Calculated properties

| Crystal | Space group | System | Functional | Remark | Result |
|---|---|---|---|---|---|
| NbPdGa | No. 187 | - | r2SCAN | - | e-ph resistivity at 300 K (I ∥ ab) 123.7 μΩ·cm; phonon resistivity ρ$_{ph}$ parallel to c at T = 300 K 62.77 μΩ·cm; EPC constant λ 0.637; 300 K electron mean free path 2.248 nm |
| Na3In2GaO6 | P-31m | -1% uniaxial strain along [0001] | GW (G0W0 from r2SCAN) | - | calculated band-gap energy 4.18 eV |
| CdInGaSe$_{2}$Te$_{2}$ | No. 5 | external pressure of 4 GPa | r2SCAN | - | atomic volume 28.4 Å³/atom |
| Mg$_{3}$CuNi$_{2}$In$_{3}$ | No. 189 | - | MACE-MPA-0 (machine-learned potential) | - | Hill-averaged shear modulus G$_{H}$ 27.93 GPa; isotropic Young's modulus in the Voigt–Reuss–Hill (VRH) scheme 73.63 GPa; C$_{11}$ 113.1 GPa; C$_{12}$ 45.10 GPa; C$_{13}$ 55.66 GPa; C$_{33}$ 76.12 GPa |
| NaSrCaInBr$_{6}$ | No. 146 | - | r2SCAN | - | calculated direct gap E$_{g}$,dir 3.738 eV |
| Ca$_{2}$MgNAs | No. 123 | - | PET-OMat-S (machine-learned potential) | without LO-TO splitting | highest Γ-point phonon frequency 543 1/cm |
| Sn$_{3}$TiS$_{7}$Te | No. 156 | - | LDA | - | average DOS within approximately ±0.4 eV of the Fermi level 0.216 states/eV per atom |
| YInSe2 | R-3m | - | r2SCAN | - | unit cell dimension a 4.137 Å; c-axis lattice parameter 23.16 Å; mass density 5.249 g/cm3; nearest-neighbor distance averaged over all atoms 2.979 Å; mean separation ⟨d⟩ between yttrium and its 6 closest neighbors 2.878 Å |